* tetragonal HfTiN2 [P4/mmm]: PET-OMat-S (machine-learned potential) bulk elastic modulus 261 GPa
* cubic Ti [Fm-3m]: DFT (r2SCAN) bulk elastic modulus 112 GPa [lab value: Ti (phase not stated): bulk modulus 109.5 GPa (80 K)]
* KNbS3 [R3m]: DFT (PBEsol) bulk elastic modulus 56 GPa
* tetragonal Mn6SnGeC2 [P4/mmm]: SevenNet-0 (machine-learned potential) bulk elastic modulus 208 GPa
* trigonal WSiC2 [P3m1], P3m1 atomic arrangement with 38% mixed pairs: PET-OMat-S (machine-learned potential) bulk elastic modulus 216 GPa
* rhombohedral Hg7S5Se2 [R3m]: Stillinger-Weber (force field) bulk elastic modulus 63 GPa
* tetragonal WMoS6 [P4/mmm]: PET-OMAD-S (machine-learned potential) bulk elastic modulus 96 GPa
* Ga3AlIn2N6 [P31m]: DFT (PBEsol) bulk elastic modulus 169 GPa
* triclinic Na2BiSbO4 [P1]: MACE-MPA-0+D3(BJ) (machine-learned potential) bulk elastic modulus 48 GPa
* monoclinic ZrPtSe4 [P2/m]: PBE+D3(BJ) bulk elastic modulus 41 GPa
* chalcopyrite CdSnAs2 [I-42d]: DFT (PBE) bulk elastic modulus 47 GPa
* tetragonal ZrTa2Nb2N5 [I4/mmm]: PET-OMAD-S (machine-learned potential) bulk elastic modulus 291 GPa
* monoclinic Mg3Bi2S2Cl8 [C2/m]: PET-OMAD-S+D3(BJ) (machine-learned potential) bulk elastic modulus 36 GPa
* orthorhombic PbSnO3 [Cmcm]: MACE-MPA-0+D3(BJ) (machine-learned potential) bulk elastic modulus 87 GPa
* cubic SnOS [P213]: DFT (PBEsol) bulk elastic modulus 93 GPa
* AgAl3 [Pm-3m]: PET-MAD-S 1.6 (machine-learned potential) bulk elastic modulus 95 GPa